At the BLYP level, a free-standing 2D crystal of CdBr2 (uniaxial strain of -1% in the sheet plane, transverse to the shortest primitive vector) shows a lowest optical phonon at the zone centre (negative if imaginary) of 61.84 cm⁻¹.
At the PET-MAD-S 1.6+D3(BJ) (machine-learned potential) level, CO2 [P42/mnm] (at 4 GPa) shows a lowest optical phonon at the zone centre (negative if imaginary) of 142.9 cm⁻¹.
At the r2SCAN+rVV10+SOC level, hexagonal OsO2F4 [#169] (+1.5% (0001) biaxial strain, out-of-plane dimension fixed) shows a theoretical band gap of 2.34 eV.
At the AM05 level, monoclinic K3ScH2F4 [#12] (remark: doubtful: it includes the strain energy of another functional's geometry) shows a formation energy of -2.25 eV/atom.
According to PET-OMat-S (machine-learned potential), KAgCl3 [R-3c] (+1.6% biaxial strain in the (0001) plane) has an energy relative to the unstrained cell of 1.805 meV/atom and a mean in-plane stress, positive in tension of 0.670 GPa.
According to LDA, trigonal Pb2CdSnSe4 [#156] (remark: doubtful: it includes the strain energy of another functional's geometry) has a formation energy of -0.27 eV/atom.
According to r2SCAN, orthorhombic FeRu4CoAl6 [#38] (remark: not the ground state) has a magnetic moment of 0.23 μB/atom.
According to PBEsol, cubic RhPtAgAl [#216] (under 15 GPa pressure) has a volume of 13.9 Å³/atom.
According to PBEsol, cubic Mo3Sb7 [#229] (uniaxial strain ε = -1% along [001]) has a density of states within about 0.4 eV of the Fermi level of 0.832 states/eV per atom, an energy relative to the unstrained cell of 0.959 meV/atom and a uniaxial stress, positive in tension of -1.343 GPa.
At the LDA (VWN) level, monoclinic GaBr2 [#12] shows a theoretical band gap of 2.12 eV.
According to HSEsol, Ag4Hf2Se5S [Pm] has a theoretical smallest direct gap of 1.540 eV and a median energy of the optical transitions of 4.506 eV.
According to MS0, PbTl2Se2O8 [R-3m] has a volume of 16.8 Å³/atom.